Computed values

Within HSE06 hybrid DFT, C$_{20}$H$_{24}$N$_{4}$O$_{8}$ (space group P$\bar{1}$) is found to have a theoretical least direct gap of 2.83 eV and a theoretical band gap with spin-orbit coupling of 2.66 eV. Within r2SCAN meta-GGA, Fr$_{2}$GaF$_{5}$ (space group P4/mmm) is found to have an electron density of states mass of 0.50 m_e, an effective density of conduction states at 300 K of 8.8e+18 per cm³, a distance to the next conduction band of 2.05 eV, a hole mass of 5.7 m_e, a hole density of states mass of 4.5 m_e and an effective density of valence states at 300 K of 2.4e+20 per cm³. Within r²SCAN+U+rVV10, Cs$_{3}$TlMn$_{2}$Br$_{8}$ (space group P$\bar{3}$m1) is found to have a distance to the next valence band of its spin of 0.25 eV. Within r²SCAN+rVV10, Tl2Y2HfSe6 (space group C2/m) is found to have an energy above hull of 21 meV/atom, a cohesive energy of 4.87 eV/atom, a density of 6.36 g/cm³ and a formation energy with spin-orbit coupling of -1.541 eV/atom. Sr$_{2}$BiCmO$_{6}$ (space group P2$_{1}$/c) was studied in r2SCAN meta-GGA, where its energy above hull equals 0.0 meV/atom, its cohesive energy equals 5.23 eV/atom, its density equals 7.83 g/cm³, its net moment equals 0.00 μB per formula unit and its formation energy with spin-orbit coupling equals -2.515 eV/atom. Within r2SCAN meta-GGA, Pd5Ag2Sn (space group I4/mmm) is found to have a resistivity times mean free path along worst axis of 31.1 ×10⁻¹⁶ Ω m². KTlHfF$_{6}$ (space group P$\bar{3}$1c) was studied in r2SCAN meta-GGA, where its nearest neighbours (Hf–F) equals 2.01 Å, its nearest neighbours (K–F) equals 2.67 Å and its nearest neighbours (Tl–F) equals 2.80 Å. C$_{8}$H$_{8}$O$_{4}$W (space group Aea2) was studied in r²SCAN+rVV10, where its field gradient Vzz (W) equals 25.1 ×10²¹ V/m² and its field gradient's asymmetry (W) equals 0.03. Ca$_{3}$Rh$_{2}$(SeO$_{3}$)$_{6}$ (space group R$\bar{3}$c) was studied in r²SCAN shifted to the HSE06 gap, where its refractive index at long wavelengths equals 1.96, its electronic permittivity equals 3.85, its refractive index at 589 nm equals 2.01, its birefringence at long wavelengths equals 0.100, its birefringence at 589 nm equals 0.106 and its Abbe number equals 25. RbTlGeOS$_{2}$ (space group C2/m) was studied in r2SCAN meta-GGA, where its r2SCAN gap without the coupling equals 2.79 eV. Within r²SCAN+U, K$_{2}$NaPuF$_{8}$ (space group I4/mmm) is found to have a net moment of 0.25 μB per atom. Within r2SCAN meta-GGA, Na$_{3}$ScAl$_{2}$Se$_{6}$ (space group C2/m) is found to have an energy above hull of 56 meV/atom, a cohesive energy of 3.85 eV/atom and a density of 4.09 g/cm³. YRhAl (space group Pnma) was studied in r2SCAN meta-GGA, where its interband ε2 (3 eV) equals 14 and its interband ε2 (5 eV) equals 6.5. ordered W$_{2.5}$Mo$_{0.5}$Cr$_{2}$ (space group P4/mmm) was studied in r2SCAN meta-GGA, where its mean Bader charge (W) equals -0.20 e, its mean Bader charge (Mo) equals 0.02 e and its mean Bader charge (Cr) equals 0.25 e. Within r²SCAN+rVV10, the 121Sb Mössbauer resonance in KCaSbS$_{4}$ (space group P2$_{1}$/m) is found to have an isomer shift against InSb (Sb) of 3.02 mm/s, a quadrupole coupling (Sb) of 1.13 mm/s, a field gradient Vzz (Sb) of -2.58 ×10²¹ V/m² and a field gradient's asymmetry (Sb) of 0.69. Within r2SCAN meta-GGA, LaHf$_{2}$Zn$_{9}$ (space group R$\bar{3}$m) is found to have a plasma frequency of 4.03 eV, a rms Fermi velocity of 4.64 ×10⁵ m/s, a resistivity times mean free path of 15.1 ×10⁻¹⁶ Ω m², a lowest plasma frequency of 3.94 eV, a highest plasma frequency of 4.21 eV and a resistivity times mean free path along best axis of 14.4 ×10⁻¹⁶ Ω m².